At the ωB97M-V with measured sublimation enthalpies level, the reaction 2 WOF4(g) + 3 SiHCl3(g) + 3 H2(g) → W(s) + WO2F2(g) + 3 SiF2(g) + 9 HCl(g) (remark: this method missed its lab check) shows a ΔH$_{r}$ at 298 K of 6.30 eV.
At the r²SCAN level, Cu (space group Fm-3m) (in biaxial tension in (110), equal strains in the plane, free along its normal) shows a Cu–Cu distance for the most elongated neighbor pair under 0% biaxial strain of 2.527 Å, a Cu–Cu distance for the most elongated neighbor pair under 0.8% biaxial strain of 2.547 Å, a Cu–Cu distance for the most elongated neighbor pair under 2% biaxial strain of 2.577 Å, a Cu–Cu distance for the most elongated neighbor pair under 4% biaxial strain of 2.628 Å and a Cu–Cu distance for the most elongated neighbor pair under 6% biaxial strain of 2.678 Å.
According to r²SCAN+rVV10, the etch step *ZnF2 + *O + HF(g) + H2O(g) → *ZnF2-F + *O-H + H2O(g) (HF splitting its H-F bond over ZnF2 and O, with H2O as the proton's relay) on fluorinated wurtzite ZnO(0001), with 5.6 bridging F per nm² (1.08 nm² cell) (remark: the polar slab has an unscreened field) has a transition-state Bader charge of the reacting Zn atom of 1.41 e and a transition-state Bader charge of the reacting F atom of -0.78 e.
According to HSE, the C–N complex (C$_\text{Si}$–N$_\text{Si}$) in diamond cubic silicon (space group Fd-3m, #227) (in its lowest form at each charge) has a (0/-1) level relative to the valence band maximum of 0.57 eV, a pressure coefficient of the (0/-1) charge transition level with respect to the valence band edge of -15 meV/GPa and a pressure coefficient of the depth of the (0/-1) charge transition level below the conduction band edge of -3 meV/GPa.
According to r²SCAN+rVV10, the band of the rock of CH2 bonded to C and N (mixed with the rock of CH3 bonded to C; the lower in wavenumber of 2 such; 3 modes per cell) at the reacting site before the step O-H* + O-Hf(NEtMe)3* → (O)2Hf(NEtMe)2* + HNEtMe (earlier: Hf(NEtMe)4 binds at O-H and loses NEtMe as HNEtMe) on amorphous SiO$_{2}$ with 4.1 OH/nm² (1.5 nm² cell) (remark: such values missed their lab check in r2SCAN+rVV10; one small patch, and a learned potential made the glass) has an intensity-weighted average harmonic wavenumber of 794 cm^-1 and a harmonic frequency of the deuterated isotopologue (D replacing H) of 587 cm^-1.
At the r²SCAN with semicore states level, an In atom (bonded to 5 O at 2.05 to 2.22 Å) in amorphous indium gallium zinc oxide with an atomic ratio of In:Ga:Zn = 2:1:1 (defect-free, quenched sample 7) (remark: such values missed their lab check, which had only other elements; a learned potential made the glass) shows a ¹¹⁵In NMR quadrupolar coupling parameter C_Q of -178 MHz.
At the rev-vdW-DF2 on r²SCAN+rVV10 geometries level, the reaction Si-O + H2O → Si-OH + H-O of one molecule with one Si-O bond in fluorine-doped silicate glass (SiOF) with 7 at% F (Si$_{36}$F$_{8}$O$_{68}$ supercell) (mean over 3 typical bonds) (remark: barely checked against measurements; the glass is a bond-switching model; probably about 0.2 eV too low, to judge by coupled cluster on molecules) shows a ΔE‡ (relative to the separated gas molecule and glass) of 1.33 eV and an energy barrier relative to the most stable pre-reaction complex at the bond of 1.46 eV.
According to LAK on r²SCAN geometries, an O atom (bonded to 1 In and 2 Ga; 3.97 Å from the defect) at interstitial H (charge -1; as H on metal; nearest metals Zn at 1.7 Å, In at 1.9 Å, Zn at 2.6 Å, Zn at 3.4 Å and Ga at 3.4 Å) in am-InGaZnO$_{4}$ (remark: such values missed their lab check; a learned potential made the glass; usually not the lowest form at this charge) has a C_Q (e²qQ/h) of ¹⁷O of 5.40 MHz.